DFT results

Na2SnBr4 [Cmmm] by rev-vdW-DF2 => formation energy -1.5 eV per atom
ZrSiNbN3 [P3m1, No. 156] by HSE12s => calculated band gap 0.0 eV
Ni2PdO4 [Cmmm] by r²SCAN (remark: not the ground state) => density 6.391 g/cm³, mean distance to the nearest neighbour 2.025 Å, lattice constant a 5.891 Å, lattice constant b 8.464 Å, lattice constant c 2.999 Å, mean distance from Ni to its 6 nearest neighbours 2.111 Å
ScBrI2 [P21/m] by HSE (remark: doubtful: it includes the strain energy of another functional's geometry) => formation energy -1.6 eV per atom
CaZn2GaSi [I4mm] by r²SCAN => formation energy -0.4 eV per atom
intermetallic Ru4AlGa3 [Im-3m, No. 229] by GGA-PBEsol => volume 13 Å³ per atom
Tl2Pb2S3 (thallium lead sulfide) [C2/m, No. 12] by vdW-DF-cx => formation energy -0.6 eV per atom
intermetallic Cu7Al [P-6m2, No. 187], in the Zn7Al lattice by GGA-PBEsol => calculated band gap 0.0 eV
Sn2TaSe4Te2 [C2/m, No. 12], -1% equibiaxial strain in (001) by HSE06+D3(BJ) => calculated band gap 0.0 eV
BaCd2S3 [Immm] by HSEsol (remark: doubtful) => hole mass (harmonic mean over directions) 0.533 m_e
Zn3CdIn2P2N8 [P1, No. 1] by GGA-PBEsol (remark: doubtful) => mean electronic relative permittivity 6.101, long-wavelength refractive index (mean over directions) 2.470
Al5N2As3 [R3m, No. 160], P = 3 GPa by r²SCAN (remark: without LO-TO splitting) => highest zone-center phonon frequency 732 cm⁻¹